Computed values

## Ag5Al4 [I4/mmm]
EAM (force field) results
θ_D from elastic constants: 267.5 K

## CLu5Se4 [I4/m]
GGA-PBEsol results
θ_D from elastic constants: 278.6 K

## TiIrCoAl [F-43m]
r²SCAN results
θ_D from elastic constants: 455.7 K

## CoCuIn [I4mm]
WC results
θ_D from elastic constants: 312.8 K

## Hf2S3 [C2/m]
r²SCAN results
θ_D from elastic constants: 328.2 K

## CuGeSm [Cmcm]
PET-OMat-S (machine-learned potential) results
θ_D from elastic constants: 301.8 K

## Rh5Ta [Cmmm]
HSE results
θ_D from elastic constants: 467.7 K

## PtRh3Al [Imm2]
GGA-PBEsol results
θ_D from elastic constants: 387.3 K

## AlAuSe4Sn [I-4]
GGA-PBEsol results
θ_D from elastic constants: 182.9 K

## MnTiV2 [Fm-3m], on the lattice of TiV2Mo
r²SCAN results
remark: doubtful
θ_D from elastic constants: 541.4 K

## Al4InP4Sb [Imm2], on the lattice of InAl4P4As
r²SCAN results
θ_D from elastic constants: 408.1 K

## ScZn2SbO6 [R3]
GGA-PBEsol results
θ_D from elastic constants: 542.8 K

## AgK5O2Te [P4/mmm]
HSE results
θ_D from elastic constants: 208.2 K

## InLi7 [P-1]
DFT-LDA results
θ_D from elastic constants: 312.7 K

## Mg3N4SnSr [Cm]
r²SCAN results
θ_D from elastic constants: 490.2 K

## CaPb2 [R-3m]
GGA-PBEsol results
θ_D from elastic constants: 160.1 K

## GaAl3P3As [R3m], on the lattice of GaAl3P3Sb
r²SCAN results
θ_D from elastic constants: 474.1 K

## IrKSe2 [R-3m]
optB88-vdW results
θ_D from elastic constants: 253.0 K

## HfLi4S4 [I-42m]
GGA-PBEsol results
θ_D from elastic constants: 259.2 K

## ordered SrSe0.25Te0.75 [Cmmm]
DFT-LDA results
θ_D from elastic constants: 232.7 K

## AsLa3S3 [P2_1/m]
r²SCAN results
θ_D from elastic constants: 264.8 K

## LiLaAu2Zn2 [C2/m]
r²SCAN results
θ_D from elastic constants: 188.1 K

## NbRe4Ta2 [C2/m]
GGA-PBEsol results
θ_D from elastic constants: 373.6 K

## AgIn2Ni [P2_1/m]
GGA-PBEsol results
θ_D from elastic constants: 191.4 K